Task: estimate the LDA result for wurtzite AlN with Li on 4.17% of the cation sites and P on 4.17% of the cation sites (stress-free, one quasi-random Al44Li2P2N48 cell, uniform polarization reversal through the layered hexagonal structure) (remark: not checked against measurements).
Answer: ferroelectric switching barrier 188.0 meV per formula unit, E_reversed − E_initial (dopants fixed in place) 3.4 meV per formula unit and spontaneous polarisation along c, taken as half the switched charge 136.9 μC/cm²

Q: What does r2SCAN + T-matrix and Boltzmann transport give for substitutional As on the Ga site in ZnInGaO4 (space group R3m) (ordered structure, neutral charge state, defect concentration 1×10²⁰ cm⁻³) (remark: this method missed its lab check; the real, disordered material conducts heat much less well; rough, as an atom is too loosely held to be harmonic)?
A: The phonon thermal conductivity parallel to the c-axis at T = 300 K is 12.8 W m⁻¹ K⁻¹.

Task: estimate the rev-vdW-DF2 result for SiF2N(CH3)2* → N(CH3)2* + SiF2* on Si-terminated Mo5Si3(110) (remark: not checked against measurements).
Answer: ΔE_rxn (species adsorbed separately) -0.24 eV

Task: estimate the LC-ωPBE-D3(BJ)/SMD//B3LYP-D4 result for Si–N bond cleavage in the silicon oxynitride cluster model Si(OSiH3)(NH2)2-NHSiH3 by H2F3⁻ in aqueous solution (microsolvated by 3 extra waters, 1 mol/L etchant, associative route) (remark: this method missed its lab check; the change with temperature is unreliable; probably overstates the barrier, as another protonated group would leave first; ωB97M-V's Si-N barriers are far below those from measured etch rates).
Answer: log10 of the reaction rate per bond in 1/s from the Eyring equation at 80 °C with 1 M etchant 3.6

Task: estimate the LAK on r2SCAN geometries result for an O atom (bonded to 4 In; 2.91 Å from the defect) at an O vacancy (charge 0; the missing O was bonded to 3 In; nearest metals In at 1.7 Å, In at 1.8 Å, In at 2.1 Å, In at 3.5 Å and In at 3.8 Å) in a-In-Zn-O (cation ratio In:Zn = 5:1) (remark: such values missed their lab check; a learned potential made the glass; it may ionize in a larger cell).
Answer: ¹⁷O quadrupole coupling constant (C_Q) 4.38 MHz

Q: What does r²SCAN give for Ca on Al's site in GaAl3P4 (space group P-43m) (an ordered alloy)?
A: The unpaired-spin count for q = 0 is 1 and the unpaired-spin count for q = -1 is 0.0.

Q: What does RPBE give for Ir self-diffusion along the Σ11 (113)[1-10] symmetric tilt grain boundary in fcc Ir (remark: the same calculation in r2SCAN missed its lab check)?
A: The vacancy formation energy of Ir is 1.36 eV and the E_f(Ir_i) is 5.52 eV.

Task: estimate the HISS result for interstitial W in α-Al2O3 (space group R-3c) (net spin 0 μB at charge 0 and 1 μB at charge -1) (remark: a lower electronic state was found; one charge is never the lowest (negative U); such values missed their lab check).
Answer: relaxation energy in charge state 0, from the equilibrium geometry of charge state -1 3.19 eV

Q: What does transition-state theory with Eckart tunneling on ωB97M-V//ωB97X-D3(BJ) give for the gas-phase oxidative addition Pt(CH3)2(cod) + GeH4 → PtH(GeH3)(CH3)2(cod) (cod: 1,5-cyclooctadiene) (remark: this method missed its lab check on rates; may be far slower at low pressure)?
A: The log10 of the bimolecular rate constant in cm³/(molecule·s) at 100 °C (high-pressure limit) is -23.2, the log10 of the bimolecular rate constant in cm³/(molecule·s) at 200 °C (high-pressure limit) is -21.3, the log10 of the bimolecular rate constant in cm³/(molecule·s) at 300 °C (high-pressure limit) is -20.1 and the log10 of the bimolecular rate constant in cm³/(molecule·s) at 400 °C (high-pressure limit) is -19.2.

Q: What does HSE06 on r2SCAN geometries give for a Zn atom (bonded to 4 O; 2.37 Å from the defect) at interstitial H (charge +1; as a hydroxyl; nearest metals Zn at 2.2 Å, Zn at 2.4 Å, Zn at 2.4 Å, Zn at 2.7 Å and In at 2.7 Å) in amorphous In-Zn oxide (In:Zn = 1:5) (remark: such values missed their lab check; a learned potential made the glass; includes a lasting rearrangement of the glass)?
A: The ⁶⁷Zn quadrupolar coupling constant C_Q is 16.6 MHz.

Task: estimate the r2SCAN+rVV10 result for the reaction AlCl3 → AlCl2* + Cl* (dissociative adsorption) on Co(0001) clean surface (0.84 nm² supercell) (remark: other bonds change too).
Answer: zero-point energy correction to the reaction energy from the separated reactants to the product 0.00 eV

Q: What does r²SCAN give for Ti2N (space group P4_2/mnm) (anti-rutile-type structure, in tension along [100], other stresses relaxed) (remark: not checked against measurements)?
A: The engineering tensile strain at peak stress is 30 %.

Q: What does ωB97M-V/C-PCM//B3LYP-D4 give for the aqueous cleavage of the Si-O bond of Si(NH2)(OH)2-OSiH3 (a cluster model of silicon oxynitride) by H3PO4 with H3O⁺ (3 further explicit waters, etchant at 1 mol/L, its parts already together, associative path) (remark: this method missed its lab check; the change with temperature is unreliable; B3LYP-D4 and ωB97M-V disagree, so the saddle may be misplaced)?
A: The log10 of the Eyring rate constant per bond (s⁻¹) at 80 °C and 1 M preassociated etchant is 6.3 and the log10 of the Eyring rate constant per bond (s⁻¹) at 160 °C and 1 M preassociated etchant is 5.5.

Q: What does DD-PBE0 on HSE06 geometries give for substitutional Ca on the Y site paired with substitutional Ge on the Y site in bixbyite Y2O3 (charge +2, spin 1, on the Y site with 6 O at a mean 2.28 Å and the Y site with 6 O at a mean 2.28 Å, about C1 symmetry, nucleus: Ge with 4 O at 1.78 to 1.80 Å, part of the defect, 2.91 Å from the atom with the most spin) (remark: the isotropic part lacks core polarization)?
A: The ⁷³Ge Fermi contact hyperfine interaction is 0.96 MHz and the b(⁷³Ge) (hyperfine tensor with A∥ = a + 2b) is -0.03 MHz.

Task: estimate the r2SCAN+rVV10 result for the band of the torsion of OH bonded to Hf (one mode per cell) at the reacting site before the step Hf-O-H* + Zr(NMe2)4 → Hf-O-Zr(NMe2)3* + HNMe2 (earlier: HfCl4 binds at O-H and loses Cl as HCl, then H2O replaces the grafted group's Cl with OH, releasing HCl (three times)) on α-cristobalite SiO2(101) slab bearing 4.9 single silanols (≡Si-OH) per square nanometer of surface (1.6 nm² surface cell) (remark: not checked against measurements; less sure, as it couples to atoms that were held).
Answer: IR band intensity per simulation cell (electric field along the surface normal) 24 km/mol

Q: What does HSE06 on r2SCAN+rVV10 geometries give for HfO2:(Sc,W) in the polar Pca2₁ phase, on 6.25% and 3.12% of cation sites respectively (stress-free, Hf29Sc2WO64 SQS supercell, one configuration) (remark: not checked against measurements)?
A: The calculated E_g (counting any defect levels) is 3.94 eV.

Q: What does r²SCAN give for an O atom (bonded to 1 In and 2 Ga at 1.85 to 2.27 Å) in In-Ga-Zn oxide (amorphous, 2:3:1 metal atomic ratio) (undefected host, quenched structure no. 3) (remark: such values missed their lab check; a learned potential made the glass)?
A: The ¹⁷O quadrupole coupling constant (C_Q) is 5.47 MHz and the quadrupolar asymmetry is 0.39.

Q: What does r2SCAN with half a core hole give for an O atom (neighbours Ga at 1.89 Å (which has 5 O), Ga at 2.01 Å (6 O), In at 2.22 Å (5 O)) in In-Ga-Zn oxide (amorphous, 1:4:1 metal atomic ratio) (defect-free, melt-quenched sample 2, broadened by 1 eV, energy scale aligned to the experimental peak of ZnO) (remark: such values missed their lab check; a learned potential made the glass)?
A: The rising-edge energy at 0.25 Mb in the O K-edge absorption spectrum is 531.82 eV, the intensity-weighted mean energy of the O K-edge absorption (528–548 eV) is 538.97 eV, the position of the 1st of 3 absorption peaks at the O K edge is 534.5 eV, the O K-edge absorption peak energy (2nd of 3 peaks) is 539.3 eV and the O K-edge photoabsorption peak location (no. 3 of 3) is 541.8 eV.

Task: estimate the r²SCAN result for Mo migration by the interstitial mechanism in Ni2Si (space group Pnma) (axes b < a < c).
Answer: Q_B(Mo, TS) from Bader charge analysis 0.40 e, magnetic moment of Mo at the transition state 0 μB, relaxation volume ΔV_rel at the transition state 27.9 Å³, d_min(Mo-Ni) at the TS 2.25 angstrom and d_min(Mo-Si) at the TS 2.29 angstrom

Q: What does B2GP-PLYP-D3(BJ)//ωB97X-D3(BJ) give for the gas-phase dissociative electron attachment e⁻ + AlCl2(hmds) → AlCl2 + hmds⁻ (hmds: bis(trimethylsilyl)amido) (remark: not checked against measurements)?
A: The thermochemical threshold at 0 K is 2.32 eV.

Q: What does HSE06 give for MoPt2-type WPt2 (remark: not checked against measurements)?
A: The ballistic conductance per unit area across the (111) plane is 0.982 ×10¹⁵ S/m² and the average Sharvin conductance per unit area over all plane orientations is 0.800 ×10¹⁵ S/m².

Q: What does PBE0-D3(BJ)/SMD//B3LYP-D4 with no outer waters give for the aqueous equilibrium [NbO(C2O4)(OH)(H2O)2] + C2H2O4 ⇌ [NbO(C2HO4)(C2O4)(H2O)2] + H2O (ligand, in any protonation state: oxalate) (remark: not checked against measurements, and ωB97M-V/SMD's mean absolute error on binding constants is 9.3 log units)?
A: The log_10 K (25 °C) is -0.3.

Task: estimate the HSE06 on r2SCAN+rVV10 geometries result for the polar Pca2₁ phase of ZrO2 with 12.5 cat.% Sc and compensating vacancies on 3.12% of O sites (Zr28Sc4O62 SQS (one configuration), (001) film strained biaxially by +2%, collective polarization reversal, anions crossing the cation planes, Pbcm-mediated) (remark: not checked against measurements; the polar phase is strongly distorted).
Answer: ferroelectric switching barrier 198.4 meV per formula unit

Q: What does PBEsol give for the band of the Si-N stretch of NH2 bonded to Si (one mode per cell) at the reacting site after the step NH3(g) → NH2* + H* (at two bonded surface atoms (bare Si and bare Si)) on Si(110) covered with hydrogen except at the reacting site (1.3 nm² surface cell) (remark: the product may have lower forms)?
A: The harmonic wavenumber is 807 cm^-1.

Task: estimate the RPBE on r2SCAN geometries result for vacancy-mediated La diffusion in Ti2AlC (space group P6_3/mmc) (Al-site substitutional–vacancy pair, vacancy also on the Al site) (remark: not checked against measurements; activation energies built on it missed their lab check).
Answer: barrier to migration parallel to the (001) plane 0.61 eV and energy of the highest solute–vacancy exchange transition state above the lowest-energy solute–vacancy pair 0.13 eV

Q: What does optB86b-vdW give for a bilayer of GaSe-type Ga2SSe (S-Ga-Ga-Se from the bottom) on SnS2 in AbC BaaB stacking (registry given bottom first, anions in caps, strained to a shared lattice constant a) (remark: not checked against measurements)?
A: The valence band edge referenced to the upper vacuum level is -5.974 eV and the CB edge position vs. top vacuum level is -5.165 eV.

Task: estimate the harmonic transition-state theory on rev-vdW-DF2 result for the reaction dmap* + HI* → Hdmap* + I* on Cu(111) (Hdmap: 1-dimethylamino-2-propanol, dmap: 1-dimethylamino-2-propoxide) (remark: this method missed its lab check on barriers; a lower path, on which other bonds change too, may exist).
Answer: log10 of the forward reaction rate per site in s⁻¹ at unit coverages and 200 °C 8.1, log10 of the forward reaction rate per site in s⁻¹ at unit coverages and 300 °C 8.8, log10 of the forward reaction rate per site in s⁻¹ at unit coverages and 400 °C 9.3 and log10 of the reverse rate coefficient in s⁻¹ per surface site at 300 °C, for unit coverages of the reacting species -1.5

Q: What does r2SCAN ΔSCF on r2SCAN+rVV10 geometries give for a surface Zr atom (bonded to 6 O, and to O of the adsorbate; 0.9 Å below the adsorbate-free surface's top heavy atom; one of 2 alike) beside intact adsorbed CoCp(CO)2 on bare m-ZrO2(-111) surface (surface concentration Γ = 0.75 nm⁻²) (remark: its lab check passed, but had no case like this; less sure, as electrons probably drifted into a level that the hole pulls down; less sure for a transition metal in a compound)?
A: The E_B(Zr 3d5/2) − E_B(substrate Zr 3d5/2) is -0.02 eV and the final-state contribution to the Zr 3d5/2 core-level shift relative to the substrate peak is -0.01 eV.

Task: estimate the HSE06 result for substitutional C paired with the vacancy in diamond-cubic Ge (at the measured lattice, charge -1, spin 1/2, about Cs symmetry, nucleus: Ge with 4 Ge at 2.44 to 2.46 Å, 5.8 Å from the atom with the most spin, mean of 2 alike) (remark: sensitive to the k-mesh; the isotropic part lacks core polarization).
Answer: ⁷³Ge principal hyperfine coupling constant of smallest magnitude -1.22 MHz, intermediate-magnitude principal value of the ⁷³Ge hyperfine tensor -1.46 MHz and ⁷³Ge principal hyperfine coupling constant (largest in magnitude) -4.38 MHz

Task: estimate the rev-vdW-DF2 result for an ordered monolayer of the phosphonic acid C8H19O3P (R-PO(OH)2 → RPO3H* + H*, R = octyl, H* on a surface anion) on bare tetragonal SrTiO3(001), TiO2-ended (4.95 molecules/nm², 3 per cell) (remark: not checked against measurements; a proton has passed between the heads, so the equation gives their average form).
Answer: average reaction energy per adsorbate (uncoated surface and gas as reference, negative = favourable) -3.04 eV and monolayer formation energy per unit area from the uncoated surface and the gas (negative if favourable) -15.1 eV/nm²

Q: What does optB86b-vdW on r2SCAN geometries give for substitutional Co on the Si site in TiSi (space group Pnma)?
A: The atomic magnetic moment of cobalt is 0 μB.

Q: What does PBEsol ΔSCF on r2SCAN+rVV10 geometries give for a surface Ta atom (bonded to 4 N, and to Se of the adsorbate; 0.6 Å below the adsorbate-free surface's top heavy atom) beside reacted H2Se (split into HSe (on Ta) and H (on N)) on adsorbate-free cubic-phase TaN(100) with structural distortion (surface concentration Γ = 0.65 nm⁻²) (remark: its lab check passed, but had no case like this; the thin slab distorts; the surface is metastable, as it has a lower form; the slab is probably too thin, so it may be 0.4 eV off; other products may be lower)?
A: The E_B(Ta 4f7/2) − E_B(substrate Ta 4f7/2) is -0.62 eV.